With DFT (r2SCAN), we obtain for P at the grain boundary of a Σ13 (431)[-111] symmetric tilt bicrystal of bcc Mo (with 0.99 solute atoms per square nanometre) (remark: this method missed its lab check) a strongest-binding-site segregation energy, relative to the most stable site in bulk Mo (negative if bound) of -1.50 eV.